First-principles data

- Cs2PO4 [No. 11]: r2SCAN+rVV10 shifted to the HSE06 gap static refractive index n(0) 1.78, electronic dielectric constant 3.16, RI at 589 nm 1.60, long-wavelength Δn 0.256, Δn(589 nm) 0.164, lowest photon energy with direct absorption coefficient α_dir ≥ 1 μm⁻¹ 1.30 eV